Within DFT-r2SCAN, the (110) surface of HfSi2O6 (C2/c) is found to have an ionization potential (IP) of 7.21 eV. Within DFT-r2SCAN, the (10-10) surface of YAuS2 (P63/mmc) is found to have an ionization potential (IP) of 5.97 eV. Within r2SCAN+rVV10, the (001) face of β-germanium diselenide (P2₁/c) is found to have an ionization potential (IP) of 6.04 eV. Within DFT-r2SCAN, the (10-14) surface of RbLuO2 (R-3m) is found to have an ionization potential (IP) of 3.49 eV. The (110) surface of AgCdSeF (Pmma) was studied in DFT-r2SCAN, where its ionization potential (IP) equals 5.87 eV. Within r2SCAN+rVV10, the (10-1) face of double perovskite Ca₂InTaO₆ is found to have an ionization potential (IP) of 6.03 eV. Within DFT-r2SCAN, the (210) face of orthorhombic InNb₃O₉ (Pmc2₁) is found to have an ionization potential (IP) of 7.65 eV. The (100) face of monoclinic SrZrSi₂O₇ (P2₁/c) was studied in r2SCAN+rVV10, where its ionization potential (IP) equals 6.79 eV.